DFT results

Calculations on the Zr–Lu complex (Zr_Hf–Lu_Hf) in monoclinic HfO₂ (charge 0, spin 1/2, about C1 symmetry, nucleus: Lu with 7 O at 2.14 to 2.33 Å, part of the defect, 2.25 Å from the atom with the most spin) with PBEsol on HSE06 geometries yield a net spin within the atom's Voronoi cell of 0.011 electrons.

With HSE06 hybrid DFT, we obtain for the Na–S complex (Naᵢ–S_O) in α-quartz SiO₂ (charge 0, spin 1/2, about C1 symmetry, nucleus: O with 2 Si at 1.59 to 1.73 Å and 1 Na at 2.48 Å, 1.73 Å from the atom with the most spin) a ¹⁷O Fermi contact term of -114 MHz, an electron–nuclear dipolar coupling constant T for ¹⁷O (A∥ = A_iso + 2T) of -17.9 MHz, a ¹⁷O nuclear quadrupole coupling e²Qq/h of -4.64 MHz, an asymmetry parameter η of 0.35, a net spin within the atom's Voronoi cell of 0.123 electrons and a spin-up minus spin-down s occupation in the atom's PAW sphere of 0.013 electrons.